Calculated properties

formula, functional, remark, log10 of the holes per cm³, acceptor level [eV], supersaturation [eV]
"4H-SiC crystal grown in hydrogen (10^−1 bar, 1500 °C, anion share 1) with Al incorporated at 10^17.8 cm⁻³ and then heat-treated at 1200 °C", VASP (PBEsol), "hydrogen from H2 or its compound with the anion, whichever gives it the lower chemical potential", 17.31, 0.160, -1.20